At the DFT (r2SCAN) level, Ti₅VMn₄ (P4/mmm, no. 123) shows a plasma energy of 3.94 eV, an rms band velocity at the Fermi level of 2.93 ×10⁵ m/s, a resistivity–mean free path product (ρλ) of 9.82 ×10⁻¹⁶ Ω m², a lowest plasma frequency ω_p of 2.33 eV, a maximum plasma energy ħω_p of 4.53 eV and a ρλ along the most favorable axis of 7.43 ×10⁻¹⁶ Ω m².

At the DFT (r2SCAN) level, Pu₂Au₃Al₄Si₂ (Cmmm, no. 65) shows a plasma energy of 2.29 eV, an rms band velocity at the Fermi level of 2.43 ×10⁵ m/s, a resistivity–mean free path product (ρλ) of 27.0 ×10⁻¹⁶ Ω m², a lowest plasma frequency ω_p of 1.49 eV, a maximum plasma energy ħω_p of 2.90 eV and a ρλ along the most favorable axis of 17.7 ×10⁻¹⁶ Ω m².

At the DFT (r2SCAN) level, Ba2Ag3Al4Ge (P-4m2) shows a plasma energy of 3.95 eV, an rms band velocity at the Fermi level of 4.81 ×10⁵ m/s, a resistivity–mean free path product (ρλ) of 16.3 ×10⁻¹⁶ Ω m², a lowest plasma frequency ω_p of 2.41 eV, a maximum plasma energy ħω_p of 4.53 eV and a ρλ along the most favorable axis of 12.7 ×10⁻¹⁶ Ω m².

At the DFT (r2SCAN) level, La₆ZnGe₂ (Immm, no. 71) shows a plasma energy of 1.37 eV, an rms band velocity at the Fermi level of 1.66 ×10⁵ m/s, a resistivity–mean free path product (ρλ) of 48.6 ×10⁻¹⁶ Ω m², a lowest plasma frequency ω_p of 1.18 eV, a maximum plasma energy ħω_p of 1.53 eV and a ρλ along the most favorable axis of 37.8 ×10⁻¹⁶ Ω m².